monoclinic Zr2SiAsSe2 [P21/m, monoclinic] by DFT-r2SCAN → bulk modulus B 100 GPa
monoclinic HgZn4BeTe6 [Cm, monoclinic] by r²SCAN+rVV10 → bulk modulus B 51 GPa
monoclinic ZnNi4O5 [C2/m, monoclinic] by r²SCAN+U → bulk modulus B 209 GPa
monoclinic LiY2AsO6 [P21/c, monoclinic] by DFT-r2SCAN → bulk modulus B 140 GPa